Simulation summary

Task: estimate the LAK on r2SCAN geometries result for the P42/mnm phase of SnO2 in which tungsten substitutes for 2.08% of the tin atoms (5.7×10²⁰ dopants per cm³) (periodic charge-neutral doping, pristine r2SCAN lattice constants, SOC not included) (remark: not checked against measurements).
Answer: calculated mean energy of the majority-spin W d level in the gap (above the valence band edge) 1.42 eV, calculated bottom of the majority-spin W d level in the gap (above the valence band edge) 1.41 eV, calculated top of the majority-spin W d level in the gap (above the valence band edge) 1.42 eV, filling of the majority-spin W d level in the gap 100 % and share on W of the majority-spin W d level in the gap 70 %